Calculated properties

MgNb2B6 in P6/mmm | DFT (r2SCAN) | superconducting transition temperature for μ* = 0.10: 0.26 K | superconducting transition temperature for μ* = 0.16: 0.00 K